Computed values

Within r2SCAN+rVV10, Sr6SbP3 (P21/m) is found to have an electron DOS mass mde of 0.40 mₑ, a CB effective density of states at room temperature of 6.4e+18 per cm³, an energy difference between the first and second conduction bands of 0.05 eV, a valence-band hole effective mass of 0.57 mₑ, a hole DOS effective mass of 2.1 mₑ and a Nv at room temperature of 7.8e+19 per cm³.
The Mössbauer hyperfine parameters of 193Ir in tetragonal BiPdIrO6 (No. 102) was studied in r²SCAN, where its isomeric shift of iridium referred to Ir metal equals -0.54 mm/s.
Within r2SCAN+rVV10, monoclinic Rb2Tl2PbCl6 (No. 12) is found to have an electron m* (∥ b) of 0.48 mₑ, an electron m* at 8° relative to the a–b plane normal of 0.50 mₑ and an electron effective mass at 8° from the a axis of 2.2 mₑ.
monoclinic Yb(IO3)3 (No. 14) was studied in r²SCAN, where its theoretical minimum vertical gap between the valence and conduction bands equals 0.90 eV and its theoretical band gap including spin-orbit coupling equals 0.80 eV.
orthorhombic PbS2O3 (No. 61) was studied in r2SCAN+rVV10, where its elastic modulus c11 equals 90.1 GPa, its elastic modulus c12 equals 25.2 GPa, its elastic modulus c13 equals 18.0 GPa, its elastic modulus c22 equals 82.1 GPa, its elastic modulus c23 equals 18.2 GPa and its elastic modulus c33 equals 89.4 GPa.
Within r²SCAN, orthorhombic AgInHfS3 (No. 63) is found to have an Ag 4d electron count per atom (filled states) of 9.8, a barycentre of the filled part of the Ag 4d band referenced to the valence band edge Ev of -3.91 eV, an In 5s electron count per atom (filled states) of 1.4, a barycentre of the filled part of the In 5s band referenced to the valence band edge Ev of -4.05 eV, an In 5p electron count per atom (filled states) of 1.5 and a Hf 5d electron count per atom (filled states) of 2.6.
Within r2SCAN+rVV10, tetragonal In9SnTe6 (No. 87) is found to have an interband part of Im ε(ω) at a photon energy of 3 eV of 21 and an interband part of Im ε(ω) at a photon energy of 5 eV of 5.3.
orthorhombic Bi2GaTaO7 (No. 74) was studied in r2SCAN shifted to the HSE06 gap+SOC, where its photon energy hν at the 1 per micron onset of direct absorption equals 3.16 eV, its theoretical absorption onset energy minus bandgap equals 0.42 eV, its photon energy hν at the 10 per micron onset of direct absorption equals 3.68 eV, its direct optical absorption coefficient α at λ = 589 nm equals 0.00 per μm and its ideal PCE at 0.5 μm absorber thickness (direct transitions only) equals 3.1 %.
NdS (Fm-3m) was studied in r²SCAN, where its N_5d(EF) of Nd in states/(eV·Nd atom) equals 0.75 and its N_3p(EF) of S in states/(eV·S atom) equals 0.083.
Within r²SCAN, tetragonal CaAgSn2 (No. 139) is found to have an average interband ε₂ between 800 and 2500 nm of 79.
monoclinic Na2LaHoTe4 (No. 10) was studied in r2SCAN+rVV10 shifted to the HSE06 gap, where its refractive index n (λ → ∞) equals 2.61, its high-frequency dielectric constant equals 6.80, its index of refraction n for 589 nm light equals 2.96, its birefringence Δn at long wavelengths equals 0.163, its birefringence Δn at 589 nm equals 0.288 and its photon energy hν at the 1 per micron onset of direct absorption equals 2.69 eV.
Within r2SCAN+SOC, tetragonal Ti4VMn5 (No. 123) is found to have a V orbital magnetic moment (spin quantization axis along c) of -0.022 μ_B and an orbital moment of V for a-axis magnetisation of -0.023 μ_B.